First-principles data

When PbBiSe2F (space group P4/nmm) is calculated with DFT-HSE06, the cell volume per atom is 25.2 Å^3/atom.